Computed values

H bound to the B vacancy in niobium diboride in P6/mmm, hexagonal (B vacancy creation plus H insertion beside 1 B, chemical potentials set by H$_2$ gas and pure boron) was studied in PBEsol on rescaled r2SCAN geometries (remark: not checked against measurements; the real crystal is probably full of vacancies, unlike this ideal one), where its solution energy (without zero-point energy) equals 0.94 eV and its solution energy (with zero-point energy from r2SCAN) equals 1.02 eV.